First-principles data

- Ca$_{2}$O$_{6}$SbSc [P2$_{1}$/m]: r2SCAN CBM effective mass 0.57 m0
- C$_{8}$H$_{14}$N$_{2}$O$_{7}$S$_{2}$ [P2/c]: r²SCAN+rVV10 CBM effective mass 13.00 m0
- β-B$_{3}$H$_{12}$Sm: r2SCAN CBM effective mass 0.73 m0
- C₂₀H₂₈CoNa₂O₂₆ [No. 2]: r²SCAN+U+rVV10 CBM effective mass 6.30 m0